DFT results

formula  case  theory  remark  result
Zn vacancy with added H near the interface of amorphous Al₂O₃ on amorphous InGaZn₄O₇  2.4 Å from interface 1 on the amorphous InGaZn₄O₇ side  r²SCAN  one site in one model; a metastable level in HSE06; the glass itself may hold the carrier; the same calculation in HSE06 missed its lab check  transition level above valence band of amorphous InGaZn4O7 (0/-1) 0.10 eV
Hf-site Ga near the a-HfO₂/a-InGaZn₄O₇ interface  site in the amorphous HfO₂ film, 0.7 Å off interface 1, CN = 5 (O)  TASK  one site in one model; the glass itself may hold the carrier; the same calculation in HSE06 missed its lab check  transition level above valence band of amorphous InGaZn4O7 (+1/-1) 0.10 eV